DFT results

crystal	case	theory	Re-O bond distance [angstrom]	Re-C bond distance [angstrom]
gaseous methyltrioxorhenium (ReO3Me)	Re atom (bonded to 3 O and C), isolated molecule	r2SCAN+rVV10	1.70	2.07